r2SCAN+U fit to orders predicts that CrCaF6 in R-3 has a spin-wave bandwidth from exchange constants fitted to magnetic orderings of 1 meV, a Weiss temperature θ from a fit to spin-configuration energies of 3 K, a MFA Curie temperature from a fit to different magnetic orderings of 3.0 K and a spin stiffness D (fit to magnetic orderings) of 4 meV Å².